{"formula": "Cu3AgIn3Sn", "sg": "Pmm2, No. 25", "xc": "PET-OMat-S (machine-learned potential)", "volume [Å³/atom]": 19.3}